Computed values

We ran r2SCAN on tetragonal molybdenum phosphide (MoP) (space group I41md) and found that its plasma frequency is 4.6 eV, its v_F,rms is 0.43 ×10⁶ m/s, its logarithmic average phonon frequency ω_log is 26 meV, its ħω̄_2 is 30 meV, its EPC constant λ × second moment of the phonon energy ⟨ω²⟩ is 520 meV² and its phonon energy at which the cumulative electron-phonon coupling λ(ω) reaches half its total is 24 meV.
We ran r2SCAN on tetragonal Mo2Si (space group I4/mcm) and found that its plasma frequency is 4.8 eV, its v_F,rms is 0.44 ×10⁶ m/s, its spin-summed Fermi-level DOS is 0.67 per eV per atom, its electron–phonon mass-enhancement parameter λ is 0.67, its transport e-ph coupling strength (λ_tr) is 0.71 and its energy below which phonons contribute 50% of the transport coupling constant λ_tr is 20 meV.
When YPtIn (space group P-62m) is calculated with r2SCAN, the ħω_p,a is 3.2 eV and the Drude plasma energy ħω_p in the c direction is 5.2 eV.
When hexagonal Hf6GaBi2 (space group P-62m) is calculated with r2SCAN, the ħω_p,a is 1.3 eV and the Drude plasma energy ħω_p in the c direction is 2.6 eV.
When CoGaGe (space group P4/nmm) is calculated with PBEsol, the plasma frequency per spin channel is 2.8 eV, the per-spin electronic density of states D(E_F) is 0.18 per eV per atom, the spin-resolved e–ph coupling parameter, either spin is 0.34 and the λ_tr (each spin) is 0.35.
We ran r2SCAN on orthorhombic dimolybdenum carbide and found that its ħω_p,a is 4.9 eV, its b-axis plasma energy is 4.1 eV and its Drude plasma energy ħω_p in the c direction is 5.0 eV.
When tetragonal Ti3Se2 (space group I4/mmm) is calculated with r2SCAN, the ħω_p,a is 3.5 eV and the Drude plasma energy ħω_p in the c direction is 0.52 eV.
When tetragonal Ta5Ge3 (space group I4/mcm) is calculated with r2SCAN, the ħω_p,a is 4.1 eV and the Drude plasma energy ħω_p in the c direction is 3.9 eV.
When tetragonal Nb5Pd4P4 (space group I4/m) is calculated with r2SCAN, the plasma frequency is 2.6 eV, the v_F,rms is 0.31 ×10⁶ m/s, the spin-summed Fermi-level DOS is 0.41 per eV per atom, the electron–phonon mass-enhancement parameter λ is 0.43, the transport e-ph coupling strength (λ_tr) is 0.43 and the energy below which phonons contribute 50% of the transport coupling constant λ_tr is 17 meV.
When NiAs-type titanium monosulfide is calculated with r2SCAN, the plasma frequency is 3.4 eV, the v_F,rms is 0.27 ×10⁶ m/s, the spin-summed Fermi-level DOS is 0.86 per eV per atom, the electron–phonon mass-enhancement parameter λ is 0.56, the transport e-ph coupling strength (λ_tr) is 0.60 and the energy below which phonons contribute 50% of the transport coupling constant λ_tr is 23 meV.
We ran r2SCAN on CoSn-type NiIn and found that its plasma frequency is 5.2 eV, its v_F,rms is 0.65 ×10⁶ m/s, its logarithmic average phonon frequency ω_log is 15 meV, its ħω̄_2 is 18 meV, its EPC constant λ × second moment of the phonon energy ⟨ω²⟩ is 57 meV² and its phonon energy at which the cumulative electron-phonon coupling λ(ω) reaches half its total is 16 meV.
We ran r2SCAN on Zr6ON2 (space group Pnnm) and found that its ħω_p,a is 2.4 eV, its b-axis plasma energy is 2.5 eV and its Drude plasma energy ħω_p in the c direction is 1.8 eV.
When antiperovskite Nd3InN is calculated with r2SCAN, the plasma frequency is 3.2 eV, the v_F,rms is 0.53 ×10⁶ m/s, the logarithmic average phonon frequency ω_log is 15 meV, the ħω̄_2 is 24 meV, the EPC constant λ × second moment of the phonon energy ⟨ω²⟩ is 150 meV² and the phonon energy at which the cumulative electron-phonon coupling λ(ω) reaches half its total is 13 meV.
We ran r2SCAN on full-Heusler Ni2HfSn (space group Fm-3m) and found that its plasma frequency is 4.1 eV, its v_F,rms is 0.47 ×10⁶ m/s, its spin-summed Fermi-level DOS is 0.45 per eV per atom, its electron–phonon mass-enhancement parameter λ is 0.52, its transport e-ph coupling strength (λ_tr) is 0.56 and its energy below which phonons contribute 50% of the transport coupling constant λ_tr is 9.4 meV.
We ran r2SCAN on AuCu3-type PrSn3 and found that its plasma frequency is 7.3 eV, its v_F,rms is 1.00 ×10⁶ m/s, its spin-summed Fermi-level DOS is 0.56 per eV per atom, its electron–phonon mass-enhancement parameter λ is 1.29, its transport e-ph coupling strength (λ_tr) is 1.36 and its energy below which phonons contribute 50% of the transport coupling constant λ_tr is 6.2 meV.
We ran r2SCAN on ZrAl3-type MgPd3 and found that its ħω_p,a is 4.7 eV and its Drude plasma energy ħω_p in the c direction is 3.4 eV.